With r2SCAN, we obtain for nitrogen substituting for oxygen near the interface of amorphous SiO2 on amorphous InGaZnO4 (site in the amorphous InGaZnO4 film, 2.5 Å off interface 1, bonds to 1 gallium, 1 indium and 1 zinc) (remark: one site in one model; a nearby site is lower; a lower state of another sort isn't counted; includes a wider rearrangement of the stack; not converged with the cell's size; an unsure charge correction; its depth differs with its charge; the same calculation in HSE06 missed its lab check) an effective correlation energy U (charge +4) of -0.09 eV.

With r2SCAN, we obtain for an As vacancy in the interfacial region of pseudomorphic Al0.25Ga0.75As on GaAs(001) (3.5 Å into the GaAs from interface 1, site bonded to 4 Ga) (remark: one site in one model; the same calculation in HSE06 missed its lab check) an effective correlation energy U (charge +2) of -0.24 eV, an effective correlation energy U (charge +1) of 0.89 eV and an effective correlation energy U (charge 0) of -0.07 eV.

Calculations on the N_Si defect near the polar-face SiO2/4H-SiC interface (SiO2 on carbon-face (000-1) 4H-SiC, site in the SiC 0.6 Å away from interface 2, with 4 nearest-neighbour C) with r2SCAN (remark: one site in one model; includes a wider rearrangement of the stack; the same calculation in HSE06 missed its lab check) yield an effective correlation energy U (charge 0) of 0.64 eV, an effective correlation energy U (charge -1) of 1.69 eV and an effective correlation energy U (charge -2) of -0.13 eV.

With HISS, we obtain for interstitial carbon near the 4H-SiC(0001)/Al2O3 interface (4.4 Å deep in a-Al2O3 on C-face 4H-SiC (000-1), interface 2, bonded to 1 Al and 2 O in charge state +2, to 3 Al and 1 O in charge state -2) (remark: one site in one model; includes a wider rearrangement of the stack; the defect moves or rebonds away from this site; the same calculation in HSE06 missed its lab check) an effective correlation energy U (charge -1) of 0.69 eV.

With HSE06, we obtain for O_i in a-In-Ga-Zn-O (In:Ga:Zn = 1:2:1) (site whose relaxed q = 0 state is a peroxy group, bonds in Å: first O to Ga 1.87 and Zn 2.22, second O to Zn 1.96 and In 2.15) (remark: a learned potential made the glass; not checked against measurements, and a related check on crystals missed; a single hole may be bound too weakly; one site in one model; includes a lasting rearrangement of the glass) an effective correlation energy U of -0.68 eV.

With r2SCAN, we obtain for a Si monovacancy near the interface between Al2O3 and Si(001) (in Si, 8.6 Å from interface 1 (upper Si(001) face in contact with Al2O3), site coordinated by 4 Si) (remark: one site in one model; a nearby site is lower; a lower state of another sort isn't counted; the same calculation in HSE06 missed its lab check) an effective correlation energy U (charge +1) of 0.49 eV.

With HSE06, we obtain for a near-interface interstitial H atom in the Al2O3-on-In0.5Ga0.5As(110) stack (0.1 Å into the amorphous Al2O3 from interface 2, the lower (110) face of In0.5Ga0.5As against Al2O3, bonded to 1 As at charge +1, bonded to 1 As at charge -1) (remark: one site in one model; not converged with the cell's size; this method missed its lab check) an effective correlation energy U (charge 0) of -2.00 eV.

Calculations on an N vacancy near the Si3N4/polar-Al0.25Ga0.75N interfaces (depth 1.4 Å into Al0.25Ga0.75N from interface 1 (metal-face Al0.25Ga0.75N(0001)/Si3N4 interface), bonded to 4 Ga) with HISS (remark: one site in one model; the same calculation in HSE06 missed its lab check) yield an effective correlation energy U (charge +2) of -0.18 eV, an effective correlation energy U (charge +1) of 2.82 eV and an effective correlation energy U (charge 0) of 0.21 eV.

Calculations on W on Si's site near the interface of Si4O5N2 on Si(001) (1.4 Å into the amorphous Si4O5N2 from interface 2, at a site bonded to 1 N + 3 O) with r2SCAN (remark: one site in one model; includes a wider rearrangement of the stack; its rebonding leaves an atom further out short of a bond; the same calculation in HSE06 missed its lab check) yield an effective correlation energy U (charge 0) of 0.04 eV and an effective correlation energy U (charge -1) of 0.76 eV.

With HISS, we obtain for a Si monovacancy near the interface between Si2N2O and Si(001) (0.9 Å into the Si from interface 2, at a site bonded to 1 N + 1 O + 2 Si) (remark: one site in one model; includes a wider rearrangement of the stack; the carrier is trapped on other atoms nearby; a broken-symmetry spin state; the same calculation in HSE06 missed its lab check) an effective correlation energy U (charge -1) of 0.62 eV.

Calculations on a near-interface interstitial H atom in the Al2SiO5-on-GaN(0001) stack (in GaN, 1.8 Å from the Ga-face GaN(0001)/Al2SiO5 interface (no. 1), bonded to 1 N for q = +1 and 1 Ga for q = -1) with TASK (remark: one site in one model; the H stays a proton, with its electrons on the stack's own atoms; its depth differs with its charge; the same calculation in HSE06 missed its lab check) yield an effective correlation energy U (charge 0) of -1.32 eV.

Calculations on a Si vacancy near the pseudomorphic Si0.5Ge0.5/Si(001) interface (4.8 Å into the Si from interface 1, Si coordination 4) with TASK (remark: one site in one model; the same calculation in HSE06 missed its lab check) yield an effective correlation energy U (charge 0) of 0.53 eV and an effective correlation energy U (charge -1) of 0.07 eV.